When Nb14RhSn in No. 65 is calculated with r²SCAN, the imaginary part of the dielectric constant due to interband transitions at 3 eV is 18 and the imaginary part of the dielectric constant due to interband transitions at 5 eV is 15.

We ran r²SCAN on RaNiH4 in No. 63 and found that its radium electric field gradient (Vzz) is 14.9 ×10²¹ V/m², its ηQ(Ra) is 0.31, its nickel electric field gradient (Vzz) is 12.8 ×10²¹ V/m², its ηQ(Ni) is 0.67, its Ni NQCC (absolute value) is 50.3 MHz and its highest nuclear quadrupole resonance frequency of nickel is 27.0 MHz.

When NiPt3Ge2 in Ibam is calculated with r²SCAN, the spectral width of the hyperbolic regime is 0.00 eV and the interband ε2 averaged over 800–2500 nm is 40.

We ran r²SCAN+U shifted to the HSE06 gap on CrNbO4 in Pbcn and found that its refractive index along the a axis at 589 nm is 2.53, its real part of the refractive index for E ∥ b at 589 nm is 2.47 and its refractive index nc at 589 nm is 2.46.

We ran HSE06 on RaMgS2 in No. 59 and found that its computed energy band gap is 3.42 eV.

When BaMn2Si2O7 in No. 15 is calculated with r²SCAN+U, the barium electric field gradient (Vzz) is -9.26 ×10²¹ V/m², the ηQ(Ba) is 0.62, the Ba NQCC (absolute value) is 52.8 MHz and the highest nuclear quadrupole resonance frequency of barium is 28.0 MHz.

When Li3CrF6 in Pna21 is calculated with r²SCAN+U, the bulk modulus is 63 GPa.

When Cs2Pa3OsO12 in No. 166 is calculated with HSE06, the largest sphere-integrated Os moment magnitude is 0.42 Bohr magnetons.

When Ba2PtAuZn in No. 11 is calculated with r²SCAN, the spectral width of the hyperbolic regime is 0.00 eV and the interband ε2 averaged over 800–2500 nm is 28.

We ran r²SCAN on Sc3RhGa12 in No. 123 and found that its occupation n_3d per Sc atom is 2.1, its scandium 3d band centre (filled states only, Fermi level at zero) is -2.35 eV, its occupation n_4d per Rh atom is 8.4, its rhodium 4d band centre (filled states only, Fermi level at zero) is -2.84 eV, its occupation n_4s per Ga atom is 1.1 and its gallium 4s band centre (filled states only, Fermi level at zero) is -6.59 eV.

We ran r²SCAN on Ca6In5Al in No. 65 and found that its product of resistivity and electron mean free path along the least favourable axis is 14.7 ×10⁻¹⁶ Ω m².

We ran r²SCAN on Mo3RhB3 in No. 63 and found that its occupation n_4d per Mo atom is 5.1, its molybdenum 4d band centre (filled states only, Fermi level at zero) is -3.37 eV, its occupation n_4d per Rh atom is 8.1, its rhodium 4d band centre (filled states only, Fermi level at zero) is -3.80 eV, its occupation n_2p per B atom is 2.5 and its boron 2p band centre (filled states only, Fermi level at zero) is -4.96 eV.

When BaSrZn2F8 in I-4 is calculated with r²SCAN shifted to the HSE06 gap, the long-wavelength refractive index is 1.47, the ε∞ is 2.16, the real part of the complex refractive index at 589 nm is 1.48, the long-wavelength birefringence is 0.002, the Δn at 589 nm is 0.002 and the Abbe number (νd) is 93.

We ran r²SCAN on GdB6O9(OH)3 in No. 161 and found that its hull distance is 0.0 meV/atom, its E_coh is 6.20 eV/atom and its mass per unit volume is 3.26 g/cm3.

When SrPu(PO4)2 in No. 12 is calculated with r²SCAN, the volume magnetization μ0M is 0.27 T.

When CaFeNiAs2 in No. 119 is calculated with r²SCAN, the DOS(EF) is 0.39 per eV per atom.